[r2SCAN+rVV10] rhombohedral K4Pr3NpS8 in R-3m, rhombohedral: heat of formation = -2.1 eV/atom
[r2SCAN+rVV10] triclinic CuC6H8O4·2H2O in P-1, triclinic: heat of formation = -0.7 eV/atom
[r2SCAN] orthorhombic La2MoN3 in Immm, orthorhombic: heat of formation = -1.3 eV/atom
[r2SCAN] tetragonal Ag2AuAsS4 in I-4, tetragonal: heat of formation = -0.1 eV/atom
[r2SCAN] tetragonal Ni12AlGe3 in P4/mmm, tetragonal: heat of formation = -0.3 eV/atom
[r2SCAN] MoCoPt6 in C2/m: heat of formation = -0.2 eV/atom
[r2SCAN+rVV10] triclinic C8H10N4O2 in P-1, triclinic: heat of formation = 0.0 eV/atom
[r2SCAN] MnCoRuSn in F-43m: heat of formation = -0.1 eV/atom
[r2SCAN] cubic MnRuPtAl in F-43m, cubic: heat of formation = -0.7 eV/atom
[r2SCAN] MgTi4InC2 in P-6m2: heat of formation = -0.7 eV/atom
[r2SCAN] rhombohedral Ba8Au3 in R-3, rhombohedral: heat of formation = -0.4 eV/atom
[r2SCAN] orthorhombic Ti3CoAu in Cmcm, orthorhombic: heat of formation = -0.3 eV/atom
[r2SCAN] Y3Pt4Al4 in Immm: heat of formation = -1.2 eV/atom
[r2SCAN] tetragonal ZrIr2Si2 in P4/nmm, tetragonal: heat of formation = -1.0 eV/atom
[r2SCAN+rVV10] Pd3V4Te16 in C2/m: heat of formation = -0.3 eV/atom
[r2SCAN] orthorhombic Y3RhO in Cmcm, orthorhombic: heat of formation = -1.6 eV/atom
[r2SCAN+rVV10] monoclinic LiBeBr3 in P21/m, monoclinic: heat of formation = -1.3 eV/atom
[r2SCAN] triclinic K2C5O9N8 in P-1, triclinic: heat of formation = -0.2 eV/atom
[r2SCAN] cubic CoHf6Cl15 in Im-3m, cubic: heat of formation = -1.9 eV/atom
[r2SCAN+rVV10] monoclinic C6H3Cl2OTl in P21/c, monoclinic: heat of formation = -0.2 eV/atom
[r2SCAN+rVV10] tetragonal Cs4GaCl5 in I4, tetragonal: heat of formation = -2.0 eV/atom
[r2SCAN] monoclinic Ba2InGe2 in C2/m, monoclinic: heat of formation = -0.6 eV/atom
[r2SCAN+rVV10] tetragonal Cs2CaGeI6 in P4/mmm, tetragonal: heat of formation = -1.4 eV/atom
[r2SCAN] Mo3MnB4 in Pmm2: heat of formation = -0.5 eV/atom
[r2SCAN] La3FeAu in C2/m: heat of formation = -0.3 eV/atom
[r2SCAN] rhombohedral Ni2AgSi4 in R-3m, rhombohedral: heat of formation = -0.2 eV/atom
[r2SCAN+rVV10] monoclinic Cs3CeBi2S6 in C2/m, monoclinic: heat of formation = -1.3 eV/atom
[r2SCAN] tetragonal Sr5MgGa4 in P4/mmm, tetragonal: heat of formation = -0.3 eV/atom
[r2SCAN] monoclinic V2Pd8In in C2/m, monoclinic: heat of formation = -0.3 eV/atom
[r2SCAN] tetragonal Pt4AgAu4 in I4/mmm, tetragonal: heat of formation = 0.0 eV/atom
[r2SCAN] La4Rh3Zn in Pmm2: heat of formation = -0.7 eV/atom
[r2SCAN] rhombohedral CaMg3Zn8 in R3m, rhombohedral: heat of formation = -0.2 eV/atom